First-principles data

According to r2SCAN ΔSCF, a Zn atom (neighbours O at 1.98, 1.98 and 2.05 Å; H at 1.74 Å; nearest metal Zn at 2.89 Å; 1.74 Å from the defect) at an O vacancy holding one H (charge -1; as H on metal; the missing O was bonded to 1 In and 3 Zn; nearest metals Zn at 1.9 Å, Zn at 2.0 Å, Zn at 2.1 Å, In at 2.6 Å and Zn at 3.1 Å) in a-InZnO (In:Zn = 1:5) (remark: not checked against measurements; a learned potential made the glass; metals trap two of the electrons, and in HSE06 such forms are almost never as stable as charge +1; without the cell's charged background, about 0.2 eV higher per unit of positive charge) has an EB(Zn 2p) − ⟨EB(Zn 2p, defect-free film)⟩ of 0.36 eV.

According to r2SCAN ΔSCF, a Zn atom (with a share of the trapped electrons; neighbours O at 1.96, 2.08 and 2.09 Å; nearest metal Zn at 2.39 Å; 1.78 Å from the defect) at an O vacancy holding one H (charge -1; as H on metal; the missing O was bonded to 1 Ga and 3 Zn; nearest metals Zn at 1.7 Å, Ga at 1.7 Å, Zn at 1.8 Å, Zn at 2.1 Å and Zn at 3.7 Å) in amorphous Ga-Zn oxide (Ga:Zn = 1:1) (remark: not checked against measurements; a learned potential made the glass; it may ionize in a larger cell; metals trap two of the electrons; without the cell's charged background, about 0.2 eV higher per unit of positive charge) has an EB(Zn 2p) − ⟨EB(Zn 2p, defect-free film)⟩ of -0.67 eV.

At the HSE06 ΔSCF level, a Zn atom (bonded to 5 O at 1.97 to 2.08 Å; bonded to the added O; 0.4 Å into the amorphous In3GaZn2O8 from the interface) at interstitial O (charge -2; 0.8 Å into the amorphous In3GaZn2O8 from the interface) in a stack of all-amorphous HfO₂-on-In₃GaZn₂O₈ stack (remark: atoms' shifts narrowly missed their lab check; one small model of the interface; includes a wider rearrangement of the stack) shows a defect-induced shift in the Zn 2p binding energy of the same atom of -0.62 eV.

According to LAK ΔSCF on r2SCAN geometries, a metal with a share of the trapped electrons at an O vacancy holding one H (charge -1; with two electrons trapped on metals) in In-Ga-Zn oxide (amorphous, 2:1:3 metal atomic ratio) (remark: not checked against measurements; a learned potential made the glass; without the cell's charged background, about 0.2 eV higher per unit of positive charge; most sites may ionize in a larger cell; some sites aren't minima in HSE06; some sites include a lasting rearrangement of the glass; most sites are probably less stable than at charge +1) has a Zn 2p XPS binding-energy shift from the element's average in the defect-free film (mean over 10 Zn-occupied sites) of -0.08 eV, a min. ΔBE(Zn 2p) (10 Zn sites, vs. mean Zn BE of the defect-free film) of -0.52 eV and a Zn 2p chemical shift with respect to the average Zn 2p binding energy in the defect-free film, highest of 10 sites where that atom is zinc of 0.51 eV.